{"compound": "Nb4C2SiGe", "space_group": "P-6m2", "method": "HSE06", "average DOS within approximately ±0.2 eV of the Fermi level [states/eV per atom]": 0.290}
{"compound": "BaPd2Sb2", "system": "film, in (100) orientation,, ~7 Å thick, outermost Pd replaced by Ni", "method": "HSEsol", "average DOS within approximately ±0.2 eV of the Fermi level [states/eV per atom]": 0.472}
{"compound": "L10 FeNi(110) slab", "system": "10.5 Å slab", "method": "PBEsol", "average DOS within approximately ±0.2 eV of the Fermi level [states/eV per atom]": 0.933, "largest local spin magnetic moment μ_spin [Bohr magnetons]": 2.886}
{"compound": "LaCuRhGe2(100) slab", "space_group": "I-4m2", "system": "8.4 Å slab", "method": "PBEsol", "average DOS within approximately ±0.2 eV of the Fermi level [states/eV per atom]": 0.640}
{"compound": "Mg2Co3Ga", "space_group": "P63/mmc", "system": "(10-10) surface, 4.2 Å film", "method": "PBEsol", "average DOS within approximately ±0.2 eV of the Fermi level [states/eV per atom]": 1.090, "spin polarization near the Fermi level [%]": -60.78, "largest local spin magnetic moment μ_spin [Bohr magnetons]": 1.498}
{"compound": "NiAuSnSb", "system": "(11-20) film, about 10 Å thick (on the ordered crystal's own axes), with In for the outermost Sn", "method": "HSE06", "average DOS within approximately ±0.2 eV of the Fermi level [states/eV per atom]": 0.378}
{"compound": "La2Pt3NiIn2(11-20) slab", "space_group": "P3m1", "system": "4.6 Å slab", "method": "HISS", "average DOS within approximately ±0.2 eV of the Fermi level [states/eV per atom]": 0.412}
{"compound": "HfZrN2", "space_group": "P63/mmc", "system": "(11-20) surface, 7.9 Å film", "method": "HSE06", "average DOS within approximately ±0.2 eV of the Fermi level [states/eV per atom]": 0.247}
{"compound": "Rh2CuAl8(010) slab", "space_group": "C2/m", "system": "13.6 Å slab", "method": "PBEsol", "average DOS within approximately ±0.2 eV of the Fermi level [states/eV per atom]": 0.291}
{"compound": "Fe2Ir3Zn", "space_group": "P4/mmm", "method": "PBEsol+SOC", "average DOS within approximately ±0.2 eV of the Fermi level [states/eV per atom]": 0.940, "largest local spin magnetic moment μ_spin [Bohr magnetons]": 1.726, "largest orbital moment magnitude on any atom [Bohr magnetons]": 0.101}
{"compound": "Ni4CuAl3", "space_group": "P4/mmm", "system": "(110) surface, 4.1 Å film", "method": "r2SCAN", "remark": "doubtful", "average DOS within approximately ±0.2 eV of the Fermi level [states/eV per atom]": 0.575}
{"compound": "GdPtP", "space_group": "P-6m2", "method": "r2SCAN", "average DOS within approximately ±0.2 eV of the Fermi level [states/eV per atom]": 0.297, "mean magnitude of the group velocity on the Fermi surface [10⁵ m/s]": 5.291, "spin polarization near the Fermi level [%]": 7.64, "largest local spin magnetic moment μ_spin [Bohr magnetons]": 6.822}
{"compound": "Ti3Cu", "space_group": "P4/mmm", "system": "(110) surface, 8.1 Å film", "method": "r2SCAN+rVV10", "average DOS within approximately ±0.2 eV of the Fermi level [states/eV per atom]": 1.308}
{"compound": "BaCaZn2Sn2", "space_group": "P-3m1", "method": "PBEsol", "average DOS within approximately ±0.2 eV of the Fermi level [states/eV per atom]": 0.215, "isotropic shear modulus μ (Hill approximation) [GPa]": 30.33, "VRH Young's modulus [GPa]": 73.69, "C11 [GPa]": 106.2, "C12 [GPa]": 23.17, "C13 [GPa]": 29.00}
{"compound": "Bi2SbTe", "space_group": "R-3m", "method": "PBEsol", "average DOS within approximately ±0.2 eV of the Fermi level [states/eV per atom]": 0.655, "mean magnitude of the group velocity on the Fermi surface [10⁵ m/s]": 10.01}
{"compound": "CuInSn", "space_group": "P42/mmc", "method": "HSE06", "average DOS within approximately ±0.2 eV of the Fermi level [states/eV per atom]": 0.301}
{"compound": "Al5Se8(001) slab", "space_group": "F-43m", "system": "5.2 Å slab", "method": "PBEsol+D3", "average DOS within approximately ±0.2 eV of the Fermi level [states/eV per atom]": 0.385}
{"compound": "In5Ge(010) slab", "space_group": "Cmmm", "system": "8.2 Å slab", "method": "HSE03", "average DOS within approximately ±0.2 eV of the Fermi level [states/eV per atom]": 0.419}
{"compound": "Fe4PdNi5(110) slab", "space_group": "Pmmm", "system": "8.2 Å slab", "method": "HSE03", "average DOS within approximately ±0.2 eV of the Fermi level [states/eV per atom]": 0.356, "spin polarization near the Fermi level [%]": -34.38, "largest local spin magnetic moment μ_spin [Bohr magnetons]": 3.371}
{"compound": "YScAgCu(110) slab", "space_group": "P4mm", "system": "4.8 Å slab", "method": "r2SCAN", "average DOS within approximately ±0.2 eV of the Fermi level [states/eV per atom]": 1.010}
{"compound": "Hf4ZrC2N3", "space_group": "C2/m", "system": "(100) surface, 4.7 Å film", "method": "PBEsol", "average DOS within approximately ±0.2 eV of the Fermi level [states/eV per atom]": 0.515}
{"compound": "CaGa4", "space_group": "I4/mmm", "method": "PBEsol+D3(BJ)", "average DOS within approximately ±0.2 eV of the Fermi level [states/eV per atom]": 0.208}
{"compound": "LaNiAu2", "space_group": "Cmcm", "method": "PBEsol", "average DOS within approximately ±0.2 eV of the Fermi level [states/eV per atom]": 0.525, "isotropic shear modulus μ (Hill approximation) [GPa]": 39.38, "VRH Young's modulus [GPa]": 106.4, "Poisson's ratio (Hill)": 0.351, "longitudinal acoustic velocity (polycrystalline average) [km/s]": 3.649, "aggregate shear-wave velocity VS [km/s]": 1.749}
{"compound": "NbCoTe2", "space_group": "Cmce", "system": "isolated sheet, thickness 1 layer", "method": "r2SCAN", "average DOS within approximately ±0.2 eV of the Fermi level [states/eV per atom]": 0.684}